Computed values

Calculations on Ga substituting for Cd in CdNiS2 (P3m1) (11.1% Ga) with PBE yield a total spin magnetic moment of the cell of 11.08 μB and a maximum local spin moment of 0.868 μB.